ωB97M(2)//PBE0-D3(BJ) run on gas-phase reaction SeF2 + H2O → SeF(OH) + HF (remark: not checked against measurements) finished: ΔrH(298 K) = -17.8 kJ/mol
PW6B95-D3(BJ)//ωB97X-D3(BJ) run on homogeneous gas reaction in which SiH(CH3)3 and Al(CH3)3 swap ligands to yield Si(CH3)4 and AlH(CH3)2 (remark: not checked against measurements) finished: reaction enthalpy ΔHr (298 K) = -0.9 kJ/mol
r2SCAN-D4//PBE0-D3(BJ) run on gas-phase reaction TaHCl4 → TaCl3 + HCl (remark: not checked against measurements; a ground state's spin is unsure) finished: ΔrH(298 K) = 252.5 kJ/mol
PBE0-D3(BJ)//ωB97X-D3(BJ) run on homogeneous gas reaction in which MoF5 and Zn(C2H5)2 swap ligands to yield Mo(C2H5)F4 and Zn(C2H5)F (remark: not checked against measurements) finished: reaction enthalpy ΔHr (298 K) = -50.4 kJ/mol